First-principles data

[PET-OMat-S (machine-learned potential)] tetragonal Ga4N2AsSb [P-4m2, no. 115], P replacing Sb, 1/4 substitution: substitutional energy = -1.00 eV